When Ga2S2Se (space group Cc) (-1% (001) biaxial strain) is calculated with r2SCAN meta-GGA (remark: without LO-TO splitting), the highest phonon wavenumber at q = 0 (without LO–TO splitting) is 400 cm-1. We ran GGA-PBEsol on Ag3SO4F (space group P-43m) (under an applied pressure of 16 GPa) and found that its volume per atom is 12 Å^3/atom. We ran PET-OMAD-S (machine-learned potential) on PtCo3Si4 (space group R3) and found that its volume per atom is 11 Å^3/atom. We ran HISS on RbBrF2 (space group P63/mmc) ((0001) plane strained biaxially by +2%, remaining dimensions unchanged) and found that its calculated band-gap energy is 5.6 eV. We ran SOGGA11 on wurtzite BP (space group P63mc) (-2.4% uniaxial strain along [0001]) and found that its energy relative to the unstrained structure is 10.19 meV/atom and its uniaxial stress σ (positive in tension) is -11.94 GPa. When Sc6CuAuIn4 (space group I4/mmm) (+3% (001) biaxial strain) is calculated with HSE06 hybrid DFT, the calculated band-gap energy is 0.0 eV. When Pt2B (space group P63/mmc) (+2.25% (0001) biaxial strain) is calculated with PET-OMat-S (machine-learned potential), the frequency of the lowest Γ-point optical mode (negative values denote imaginary frequencies) is 27.47 cm-1. We ran GAM on MgCuZnCdSe4 (space group I-4) (under an applied pressure of 2 GPa) and found that its average DOS within approximately ±0.2 eV of the Fermi level is 0.770 states/eV per atom. When B2Al3As5 (space group I-4m2) is calculated with r2SCAN meta-GGA (remark: without LO-TO splitting), the highest phonon wavenumber at q = 0 (without LO–TO splitting) is 614 cm-1. When zinc(II) selenide (space group R3m) (-2% (0001) biaxial strain) is calculated with PET-OMat-S (machine-learned potential), the frequency of the lowest Γ-point optical mode (negative values denote imaginary frequencies) is 42.48 cm-1. We ran vdW-DF-cx on LaTi2CoIr (space group Cmcm) (remark: doubtful: it includes the strain energy of another functional's geometry) and found that its energy of mixing ΔE_mix (reference states: LaTi2Ir2 and LaTi2Co2, both in space group I4/mmm) is -10.51 meV/atom. We ran GGA-PBEsol on VRhSb (space group F-43m) and found that its volume per atom is 18 Å^3/atom.